Simulation summary

manganese diboride [P6/mmm], Al dopant on a B site (Al<sub>B</sub>), 1 in 16 | HSE (remark: doubtful: it includes the strain energy of another functional's geometry) | substitution energy E<sub>sub</sub> 4.26 eV